First-principles data

crystal, symmetry, theory, result, expt.
ordered Cs1.5Na0.5CO3, P-3m1, r2SCAN, Cs 5p orbital occupancy per atom 5.9; DOS-weighted average of E − E_VBM over occupied Cs 5p states -7.24 eV; C 2p orbital occupancy per atom 1.4; DOS-weighted average of E − E_VBM over occupied C 2p states -5.63 eV; O 2p orbital occupancy per atom 4.9; DOS-weighted average of E − E_VBM over occupied O 2p states -2.81 eV, -
BrRh2Sr2, P6_3/mmc, r2SCAN+rVV10, L* value 70; redness (a*) 2; colour coordinate b* -2; chroma in the CIE L*a*b* colour space 2, -
Sc3Ag9Zn2, Immm, r2SCAN, unscreened Drude plasma frequency ħω_p 4.27 eV; unscreened plasma energy (minimum over polarisation directions) 3.83 eV; lowest plasmon energy 9.99 eV; plasmonic FOM (−Re ε/Im ε) at 633 nm 0.81; solar-weighted absorptance of an optically thick sample 32 %; T_lum (film thickness 10 nm) 38 %, -
VMn5Ga4, P4/mmm, r2SCAN, elastic stiffness constant C11 107 GPa; elastic stiffness constant C12 73.3 GPa; elastic stiffness constant C13 65.8 GPa; elastic stiffness constant C33 121 GPa; elastic stiffness constant C44 62.0 GPa; elastic stiffness constant C66 85.7 GPa, -
C9H13ClN2O5, P-1, r2SCAN+rVV10 shifted to the HSE06 gap, refractive index at 589 nm at 48° to the c axis 1.55; n(589 nm) at 39° from the a axis 1.77; 589 nm refractive index along an indicatrix axis inclined at 23° to b 1.80, -
Ag5GaSn, C2/c, r2SCAN, DOS at EF with SOC 0.28 per eV per atom, -
GaRh3Si4Y2, P-4m2, r2SCAN, electric field gradient Vzz at Y 4.42 ×10²¹ V/m²; Y quadrupolar asymmetry parameter ηQ 0.32; electric field gradient Vzz at Ga -3.51 ×10²¹ V/m²; Ga quadrupolar asymmetry parameter ηQ 0.00; magnitude of e²qQ/h at the Ga site 14.5 MHz; position of the highest-frequency peak in the gallium NQR spectrum 7.26 MHz, -
CsCl-type CeTe, -, r2SCAN+rVV10, formation energy per atom -1.6 eV/atom, CeTe (Fm-3m): formation enthalpy -72 kcal/mol (298 K)